compound & symmetry & system & method & remark & result \\
\hline
pristine p(2×2)-reconstructed Si(100) with buckled dimers & - & surface Si atom (bonded to 3 Si, and to Br of the adsorbate; 0.2 Å below the adsorbate-free surface's top heavy atom) beside reacted TiBr4 (split into Br3Ti (on Si) and Br (on Si)), areal coverage of 0.85 per square nanometer & r2SCAN ΔSCF on r2SCAN+rVV10 geometries & its lab check passed, but had no case like this; other products may be lower & Si 2p3/2 BE (vs. E$_{vac}$ of the adsorbate-free surface, one-point calibration to experiment) 104.80 eV; Si 2p3/2 BE shift from the substrate signal 0.56 eV; Si 2p3/2 BE shift from the substrate line (initial-state part only) 0.47 eV; final-state contribution to the Si 2p3/2 core-level shift relative to the substrate peak 0.09 eV \\
ZrSiO$_{4}$ (amorphous) & - & reaction Zr-O + H2O → Zr-OH + H-O of one molecule with one Zr-O bond, one bond selected for low product energy, r = 2.02 Å, CN(attacked Zr) = 6 O, CN(leaving O) = 3 Zr, angles to the bond at the leaving atom 92° and 159° & transition-state theory on r2SCAN+rVV10 & not checked against measurements; a learned potential made the glass; other bonds change too; includes the molecule's move from another atom, where it may react more easily; rough, as the saddle's unstable mode wasn't resolved; the attacked bond doesn't fully break; a higher saddle may lie on the way; no tunnelling or back reaction & log10(A/s⁻¹) at 25 °C (ZPE term included in A) 12.8; log10(A/s⁻¹) at 400 °C (ZPE term included in A) 12.6; log10(A/s⁻¹) at 900 °C (ZPE term included in A) 12.5 \\
nitrogen incorporated in place of oxygen in an amorphous oxide of In, Ga and Zn in the atomic ratio 3:1:1 & - & O site, first coordination shell in the undefected structure: 3 In at 2.03, 2.06, 2.09 Å & HSE06 & a learned potential made the glass; not checked against measurements, and a related check on crystals missed; the RPA puts such levels lower in energy; one site in one model & E$_{c}$ − ε(+1/-1) 0.17 eV \\
pentamolybdenum trisilicide(100) surface & I4/mcm & outer planes as cut: Mo2/Mo2/Si2/Mo2 at depths of 0.0/0.5/1.0/1.9 Å, axes: 9.7 × 9.7 × 4.9 Å & rev-vdW-DF2 & not checked against measurements & vacuum work function 4.4 eV \\
a-InGaZnO$_{4}$ & - & O atom (bonded to 1 In and 2 Zn; 3.58 Å from the defect) at an O vacancy (charge 0; the missing O was bonded to 2 Ga and 2 Zn; nearest metals Ga at 1.4 Å, Zn at 1.6 Å, Zn at 2.3 Å, Ga at 2.4 Å and Zn at 3.5 Å) & r2SCAN & such values missed their lab check; a learned potential made the glass & ¹⁷O NMR quadrupolar coupling parameter C_Q 4.66 MHz; EFG asymmetry parameter η 0.28 \\
the aqueous cleavage of the Si-N bond of Si(OH)3-NHSi(CH3)3 (a cluster model of SiCN) by OH⁻ & - & 3 further explicit waters, etchant at 1 mol/L, associative path & LC-ωPBE-D3(BJ)/SMD//B3LYP-D4 & this method missed its lab check; the change with temperature is unreliable; ωB97M-V's Si-N barriers are far below those from measured etch rates & log10 of the Eyring rate constant per bond (s⁻¹) at 80 °C and 1 M etchant 2.6 \\
C replacing O, with added F, close to the interface of the a-SiO$_{2}$/a-InGaZnO$_{4}$ heterostructure, model no. 2 & - & 4.0 Å from interface 1 on the amorphous InGaZnO$_{4}$ side & HISS & one site in one model; includes a wider rearrangement of the stack; an unsure charge correction; not checked against measurements & reaction energy of passivation with F$_{2}$ as the atomic reservoir, E$_{F}$ at midgap of amorphous InGaZnO$_{4}$ (negative if exothermic) -3.33 eV; passivation reaction energy with HF as source and 1/2 H$_{2}$ as by-product, E$_{F}$ at mid-gap of amorphous InGaZnO$_{4}$ (negative if exothermic) -0.29 eV \\
a-SiO$_{2}$ with OH coverage of 4.1 nm⁻² & - & Cl atom (in ClHf; bonded to Hf) of the adsorbed product of the step O-H* + (O)2HfCl2* → (O)3HfCl* + HCl (earlier: HfCl4 binds at O-H and loses Cl as HCl, then the grafted group loses Cl as HCl to another O-H), areal coverage of 0.69 per square nanometer & HSE06 ΔSCF on r2SCAN+rVV10 geometries & its lab check passed, but had no case like this; one small patch, and a learned potential made the glass; the surface is metastable, as it has a lower form; the product may have lower forms & Cl 2p3/2 BE (vs. E$_{vac}$ of the adsorbate-free surface, one-point calibration to experiment) 205.31 eV \\
a-InGaZnO (In:Ga:Zn = 5:1:6) & - & O atom (neighbours Zn at 1.95 Å (which has 4 O), Zn at 1.95 Å (4 O), In at 2.12 Å (5 O), Zn at 2.14 Å (5 O)), melt-quench model no. 4, without defects, 1 eV smearing, energy calibration from the experimental ZnO peak position & LAK with a full core hole on r2SCAN geometries & such values missed their lab check; a learned potential made the glass & photon energy at which the O K-edge absorption cross section first reaches 0.25 Mb 531.55 eV; E$_{centroid}$ (O K-edge XAS, 528–548 eV) 538.79 eV; O K-edge NEXAFS peak position (1st of 3) 534.3 eV; O K-edge XAS peak position (peak 2 of 3) 538.6 eV; O K-edge absorption peak energy (3rd of 3 peaks) 543.5 eV \\
gaseous LiF & - & name: lithium fluoride & ωB97X-D3(BJ) & - & Li–F separation 1.569 Å \\
monoclinic (P21/c) HfO2 with Ca on 3.12% of the cation sites and compensating vacancies on 1.56% of the O sites & - & clamped to the polar phase's (001) plane at -1% biaxial strain, in its own lowest orientation, one quasi-random Hf31CaO63 cell & r2SCAN+rVV10 & - & mean atomic charge of Ca from Bader analysis 1.57 e; mean atomic charge of Hf from Bader analysis 2.71 e; mean atomic charge of O from Bader analysis -1.36 e \\
adsorbed SiH$_{2}$Cl$_{2}$ on the silicon-terminated (210) surface of TiSi (indexed with b < c < a) & - & - & optB88-vdW//rev-vdW-DF2 & the same calculation in rev-vdW-DF2 missed its lab check on binding energies & free energy of adsorption with harmonic vibrational contributions at 200 °C and 10 Pa -0.18 eV; free energy of adsorption with harmonic vibrational contributions at 300 °C and 10 Pa 0.08 eV; free energy of adsorption with harmonic vibrational contributions at 400 °C and 10 Pa 0.34 eV \\
rutile TiO2 with 1 Al for Ti and 1 F for O in 8 formula units & - & lowest arrangement found, (110) film at -2% biaxial strain, space group Cm, the ideal rutile cell's axes a ≤ b, single domain at 0 K and fixed strain & r2SCAN+rVV10 with PBEsol's Born charges and ε∞ & this method missed its lab check; the cell is polar, so this may be a frozen ferroelectric's response; r2SCAN+rVV10 missed a lab check of how strain shifts anatase's soft mode; undoped rutile TiO2 comes out much too soft & out-of-plane induced polarization at 1 MV/cm (softer sense) 9.10 μC/cm²; stored energy density U (E = 1 MV/cm, out of plane, softer polarity) 4.71 J/cm³ \\
dissociation step *CHCHC → *CHC + *CH on the (111) facet of Ir & - & - & harmonic transition-state theory on RPBE//rev-vdW-DF2 & - & log10 of the forward rate constant in s⁻¹ at 200 °C 0.5; log10 of the forward rate constant in s⁻¹ at 300 °C 2.8; log10 of the forward rate constant in s⁻¹ at 400 °C 4.4; log10 of the backward rate constant in site⁻¹ s⁻¹ at 300 °C and unit coverages 1.8 \\
rearranged form of bare C54-TiSi2(001), after adsorbing 5.1 Cl per nm² & - & 1.57 nm² surface cell & r2SCAN+rVV10 & a rebuilt layer, which a real surface needn't reach & mean QTAIM (Bader) atomic charge of added Cl bonded to 1 Ti -0.57 e; mean Cl-Ti bond length for added Cl bonded to 1 Ti 2.231 Å \\
solid C4H9F3Ge (SMILES [CH3][Ge]([CH3])([CH3])[C](F)(F)F) & - & molecular crystal, space group P21/m, 2 formula units per primitive cell, hypothetical packing copied from the Si analogue & rev-vdW-DF2 & this method missed its lab check on differences between like compounds & ZPE(gas) − ZPE(crystal) -2.8 kJ/mol \\
Ru(0001) (clean surface) & - & reaction CF3C2H4SH → C3H4F3S* + H* (by C-H scission), at a gas pressure of 10 Pa, in a 1.01 nm² simulation cell & transition-state theory on r2SCAN+rVV10 & this method missed its lab check on sticking probabilities; with estimated vibrations & log10(ν / s⁻¹) of the reaction out of the adsorbed state at 250 °C 13.0; log10[k(250 °C)/s⁻¹] for the adsorbed precursor state reacting 7.7 \\
the gas-phase reaction In(iPr)3 → In(iPr)2 + iPr & - & - & a collision-limit estimate on ωB97M-V//PBE0-D3(BJ) & not checked against measurements & common logarithm of an upper bound on the high-pressure-limit rate constant in s⁻¹ at 200 °C -4.7; common logarithm of an upper bound on the high-pressure-limit rate constant in s⁻¹ at 300 °C -0.5; common logarithm of an upper bound on the high-pressure-limit rate constant in s⁻¹ at 400 °C 2.5 \\
conversion of SiF* to F* + Si* on a δ-Ni$_{2}$Si(100) slab terminated by its Ni layer (bulk axes b < a < c) & - & - & harmonic transition-state theory on r2SCAN+rVV10//rev-vdW-DF2 & the same calculation in rev-vdW-DF2 missed its lab check on barriers & log10 of the forward rate constant in s⁻¹ at 200 °C 2.1; log10 of the forward rate constant in s⁻¹ at 300 °C 3.9; log10 of the forward rate constant in s⁻¹ at 400 °C 5.2 \\
non-crystalline Si$_{3}$N$_{4}$ with 4.3 surface NH$_{2}$ and 4.3 surface NH per square nanometer & - & tricarbonyl(trimethylenemethane)ruthenium adsorbed on a full inhibitor layer of HCOOH (bound by HCOOH + NH2* → CHO2* + NH3; 4.3 per nm²), 1.16 nm² supercell & transition-state theory on ωB97M-V//r2SCAN+rVV10 & not checked against measurements; one patch of a glass that a learned potential made; the slab has a lower form; with estimated vibrations & Arrhenius desorption activation energy of the intact molecule at 250 °C 0.56 eV; log10 of the molecular desorption rate constant in s⁻¹ at 150 °C 10.9; log10 of the molecular desorption rate constant in s⁻¹ at 250 °C 12.2; log10 of the molecular desorption rate constant in s⁻¹ at 350 °C 13.0 \\
polar orthorhombic (Pca21) HfO2 with Dy on 12.5% of the cation sites and compensating vacancies on 3.12% of the O sites & - & stress-free, one quasi-random Hf28Dy4O62 cell, single domain, axis 1 the long one and 3 along the polarization as counted from fluorite & PBEsol & not checked against measurements & piezoelectric constant e$_{33}$ -0.65 C/m²; piezoelectric constant e$_{31}$ 0.01 C/m²; piezoelectric constant e$_{32}$ -0.99 C/m²; piezoelectric constant e$_{15}$ 0.27 C/m²; piezoelectric constant e$_{24}$ 0.70 C/m² \\
c-boron nitride & - & Ge$_{\mathrm{B}}$ center, charge state +1, free-carrier scattering neglected & HSE06 (partly with r2SCAN force constants) + T-matrix and Boltzmann transport & the same calculation in r2SCAN missed its lab check on dopants that give free carriers; the defect's scattering is probably a little low; from a small supercell, whose images affect the defect strongly & number density of defects degrading the 300 K lattice thermal conductivity by 10% 2.7e+18 cm⁻³; number density of defects degrading the 300 K lattice thermal conductivity by 50% 6e+19 cm⁻³ \\
gas-phase ion-pair formation e⁻ + HF → F⁻ + H⁺ + e⁻ & - & - & r2SCAN-D4//ωB97X-D3(BJ) & not checked against measurements & E$_{th}$ (thermochemical, 0 K) 16.00 eV \\
fluorinated monoclinic HfO$_{2}$(-111) surface at a F coverage of 18.3 nm⁻² & - & ligand transfer F* + AlCl(CH3)2 → CH3* + AlFCl(CH3), which hands CH3 to a top Hf atom (originally bonded to 5 F and 3 O; already with 1 CH3 in place of as many F), 1.31 nm² surface cell & RPBE//r2SCAN+rVV10 & not checked against measurements; a surface atom is also pulled from its site; the product has a lower form; the starting surface has a lower form; the surface is metastable, as it has a lower form & reaction energy ΔE = E(separated products) − E(separated reactants) -0.24 eV; E$_{des}$ of the gaseous product 0.77 eV \\
free-standing (01-11) film of 3 cation layers cut from hexagonal (P-3m1) La2O3 & - & indices in the a, b, c = 3.9, 3.9, 6.1 Å setting, adsorbate-free & r2SCAN+rVV10 & not checked against measurements & cation sublattice layer spacing L1–L2 (L1 at the surface, both faces averaged) 2.936 Å \\
bare (100) face of TiN & - & reaction Ru(EtCp)(dmpd) → Ru(EtCp)* + dmpd* (Ru(EtCp)(dmpd) = (2,4-dimethylpentadienyl)(ethylcyclopentadienyl)ruthenium) at a full inhibitor layer of ethanol (bound by EtOH → C2H5O* + ½ H2; 6.7 per nm²), less one molecule per cell,, at a gas pressure of 10 Pa, in a 1.78 nm² simulation cell & transition-state theory on optB88-vdW//r2SCAN+rVV10 & not checked against measurements; from a constrained structure, not a true saddle; the final products' energy is unknown; with estimated vibrations & log10 of the net rate per site in s⁻¹ at 150 °C, ignoring competing reactions -68.9; log10 of the net rate per site in s⁻¹ at 250 °C, ignoring competing reactions -56.1; log10 of the net rate per site in s⁻¹ at 350 °C, ignoring competing reactions -47.3 \\
layered hexagonal (held flat) GaN with Mg on 8.33% of the cation sites and Zr on 8.33% of the cation sites & - & stress-free, one quasi-random Ga40Mg4Zr4N48 cell & r2SCAN & not checked against measurements & E − E$_{wz}$ 346.1 meV per formula unit \\
C dangling bond (backed by three Si, a C adatom over a second-layer C) near the interface of SiO2 on the polar faces of 4H-SiC (model 2) & - & 0.4 Å into the amorphous SiO2 from interface 1, the Si face, (0001), of 4H-SiC against SiO2, Fermi level at the VBM of 4H-SiC, against H2 molecules & r2SCAN & one site in one model; not checked against measurements & E^f (q = +1), H-passivated site as reference 0.23 eV; E^f (q = 0), H-passivated site as reference 2.28 eV; E^f (q = -1), H-passivated site as reference 5.22 eV \\
one V atom on free-standing graphene with a divacancy whose 4 rim atoms are replaced by O & - & where it lands & r2SCAN+rVV10 & the spin state depends on the k-mesh & Hirshfeld spin population of V, N↑ − N↓ 3.27 μB; M$_{tot}$ 4 μB \\
Cu(111) (clean surface) & - & reaction [C6H6N]* + TaCl5 → Cl* + [C6H6N]TaCl4 at a full inhibitor layer of aniline (bound by aniline → C6H6N* + ½ H2; 5.4 per nm²), at a gas pressure of 10 Pa, in a 1.48 nm² simulation cell & transition-state theory on r2SCAN+rVV10 & not checked against measurements; a lower path may exist; an inhibitor lifts off the surface, over an unknown barrier; from a constrained structure, not a true saddle; the final products' energy is unknown; the top may be a constrained point on the way into the layer; with estimated vibrations & log10 of the net rate per site in s⁻¹ at 250 °C, ignoring competing reactions -59.0; log10 of the net rate per site in s⁻¹ at 400 °C, ignoring competing reactions -45.9; log10 of the net rate per site in s⁻¹ at 550 °C, ignoring competing reactions -37.5 \\
the product complex of the gas-phase ligand exchange Pt(CH3)2(cod) + AlCl3 → Pt(CH3)(cod)Cl + Al(CH3)Cl2 & - & singlet; cod: 1,5-cyclooctadiene & PBE0-D3(BJ)//ωB97X-D3(BJ) & not checked against measurements & enthalpy at 298 K with respect to the infinitely separated reactants -102.2 kJ/mol \\
a-InGaZnO (In:Ga:Zn = 2:2:1) & - & In atom (bonded to 5 O at 2.06 to 2.23 Å), quenched sample no. 3, free of defects & LAK on r2SCAN geometries & such values missed their lab check, which had only other elements; a learned potential made the glass & QCC C_Q for In-115 162 MHz \\